Calculated properties

| compound | system | theory | remark | result |
|---|---|---|---|---|
| RhCl₃ on CH₃/Rh(111) at a precoverage of 7.0 CH₃/nm² | slab cell with a surface area of 1.01 nm² | RPBE//rev-vdW-DF2 | the same calculation in rev-vdW-DF2 missed its lab check on clean surfaces | binding energy to the surface (negative if bound) -1.34 eV |
| CH<sub>3</sub>CH(CH<sub>3</sub>)NCCH<sub>2</sub> on a NiSi(010) surface terminated by both Ni and Si atoms (indexed with b < a < c) | - | rev-vdW-DF2 | this method missed its lab check | binding energy to the surface (negative if bound) -2.90 eV; E<sub>form</sub> (ref. CH<sub>4</sub>(g), NH<sub>3</sub>(g), H<sub>2</sub>(g)) 3.26 eV |
| atomic Cl adsorbed on Co/Si-terminated CoSi(100) precovered with 3.4 CH<sub>2</sub>CHCH<sub>2</sub> per nm² | periodic surface cell of 1.17 square nanometres | rev-vdW-DF2 | this method missed its lab check on clean surfaces | binding energy to the surface (negative if bound) -3.41 eV; adsorption energy penalty vs. the clean surface (positive = weaker binding) 0.04 eV |
| Al(NMe2)3 adsorbed on Si(111), with one H on each top Si atom | coverage 0.87 per nm², intact | ωB97M-V//r²SCAN+rVV10 | not checked against measurements; counts from the monomer, though the vapour can be largely dimers | ΔE<sub>ads</sub> (negative means binding) -0.74 eV |
| GaMe3 adsorbed on GaN(10-10), with one NH2 on each top Ga and one H on each top N | non-dissociative adsorption, θ = 1.01 nm⁻² | ωB97M-V//r²SCAN+rVV10 | not checked against measurements | ΔE<sub>ads</sub> (negative means binding) -1.16 eV |
| HCHO* on CO-precovered Mo(110), 12.5 CO nm⁻² | periodic surface cell of 1.12 square nanometres | r²SCAN+rVV10//rev-vdW-DF2 | the same calculation in rev-vdW-DF2 missed its lab check on clean surfaces | binding energy to the surface (negative if bound) -1.51 eV; adsorption energy penalty vs. the clean surface (positive = weaker binding) 1.17 eV |
| Sc(Me-amd)Cp2 adsorbed on Al/Sc-terminated Al3Sc(111) precovered with 2.0 (Cp) per nm² | 2.03 nm² cell, Me-amd: N,N'-dimethylacetamidinate | RPBE//rev-vdW-DF2 | the same calculation in rev-vdW-DF2 missed its lab check on clean surfaces | binding energy to the surface (negative if bound) 0.50 eV; adsorption energy penalty vs. the clean surface (positive = weaker binding) 0.37 eV |
| adsorbed CoCl<sub>2</sub> on CoAl(110) (mixed Al/Co termination, CH<sub>3</sub> precoverage 6.6 nm⁻²) | periodic surface cell of 0.91 square nanometres | rev-vdW-DF2 | this method missed its lab check on clean surfaces; the layer rearranges into a higher form than its reference, and a lower one may exist | binding energy to the surface (negative if bound) -2.12 eV |